- Ru(CO)3⁺ + H + 2e⁻ channel in electron ionization of gaseous RuH(CO)3: B2GP-PLYP-D3(BJ)//ωB97X-D3(BJ) (remark: not checked against measurements) 0 K thermochemical limit for the reaction 10.11 eV
- Al(CH3)Cl2* → Al(CH3)Cl* + Cl* on Co(0001): RPBE//rev-vdW-DF2 (remark: an earlier saddle may be higher; a reactant or product has no intact minimum; further bonds break past the saddle) energy of the activated complex relative to the reactant in the gas phase -0.49 eV